| Formula | Space group | Case | Theory | Remark | E_vac − EF [eV] | observed |
|---|---|---|---|---|---|---|
| Ir | Fm-3m | (223) surface, unreconstructed, vicinal to (111) | DFT (PBEsol) | not checked against measurements | 5.5 | Ir (fcc, Fm-3m): work function 5.3 eV (polycrystal) |